Compound  Case  Theory  Remark  Result
monolayer WSe2  etch step Cl2(g) → Cl (held as an anion, near the surface but with no covalent bond to it) + Cl (on 1 Se) (Cl2 breaking its Cl-Cl bond), 1.51 nm² cell  r2SCAN+rVV10  -  TS bond distance of the Cl–Cl bond cleaved in the reaction 3.29 angstrom
adsorbate-free m-HfO2(001)  etch step Cl2(g) → Cl (on 1 Hf and 1 O) + Cl (on 2 Hf), with the surface's Hf-O formed, and Hf-O parted (Cl2 breaking its Cl-Cl bond), in-plane supercell area: 1.06 nm2  r2SCAN+rVV10  the saddle covers only a later part of the step; the saddle may be that of another motion; the surface is metastable, as it has a lower form  r‡(Cl-Cl), bond cleaved in the reaction 3.21 angstrom; lower bound on the imaginary frequency of the transition state 71 cm-1